Calculated properties

[DFT (r2SCAN)] Pd₃HgPbSe₂ (space group R3̄m): energy of formation = -0.4 eV per atom
[a learned potential, harmonic, on a structure that the potential relaxed and DFT didn't] ZnHfO3 (space group R-3c): lowest optical phonon at Γ (negative if imaginary) by a learned potential = -61 cm⁻¹, highest phonon at Γ without the LO shift by a learned potential = 767 cm⁻¹, lowest phonon among the waves that double the cell (negative if imaginary) by a learned potential = -44 cm⁻¹, most imaginary phonon (negative, or 0 if there is none) by a learned potential = -61 cm⁻¹, top of the phonon spectrum by a learned potential = 798 cm⁻¹
[DFT (r2SCAN)] Mo₂Fe₃Si (space group P6₃/mmc): net moment = 1.2 μB per atom
[DFT (r2SCAN)] LuPt2Ge (space group Cmcm): density = 15.18 g/cm³, energy above competing phases = -33 meV/atom, cohesive energy = 5.97 eV/atom, states at Fermi level = 0.30 per eV per atom
[r2SCAN+rVV10] Zr₃AsTe₃ (space group P2₁/m), element: H: mean binding energy of H in the voids = -0.20 eV, swelling on filling with H = 2.0 %, H atoms taken up per formula unit = 1
[hybrid DFT (HSE06)] Zr₁₅NbO₃₂ (space group P1): calculated band gap = 1.8 eV
[the study of a defect in HSE06 (on r2SCAN's structures)] CsNb₃O₈ (space group P2₁/m), F_O: defect's deepest level by HSE06, from the nearer band edge = 0.70 eV, dopant donor level below the conduction-band bottom, by HSE06 = 0.70 eV
[DFT (r2SCAN)] Mg₂RuZn₃ (space group R3̄m): net moment = 0.0 μB per atom
[r2SCAN+U+rVV10] Fe9O10 (space group P-1): shear modulus = 70 GPa, Young's modulus = 184 GPa
[DFT (r2SCAN)] RbHgAs(112̄2) surface (space group P6₃/mmc): surface energy = 0.3 J/m²
[hybrid DFT (HSE06)] chalcopyrite CuBSe₂: calculated least direct gap = 2.39 eV
[DFT (r2SCAN)] Li2AgIn (space group F-43m): net moment = 0.0 μB per atom